First-principles data

- Ag5Li5Sr2 [Pmmm, No. 47]: r²SCAN real permittivity ε′ at 633 nm -13, imaginary relative permittivity (2nk) at 633 nm 6.3
- Mg9Si5 [R-3c]: r²SCAN average volume per atom 19.3 Å3/atom
- Ba2La4Sb3N2 [I4/mmm]: r2SCAN+rVV10 ε_2^inter(0.5 eV) 4.5, ε_2^inter(0.75 eV) 1.8, ε_2^inter(1 eV) 1.1, ε_2^inter(1.25 eV) 4.7, ε_2^inter(1.5 eV) 5.9, ε_2^inter(2 eV) 5.4
- CuMg5 [P4/mmm, No. 123]: r²SCAN density of states at the Fermi level 0.36 per eV per atom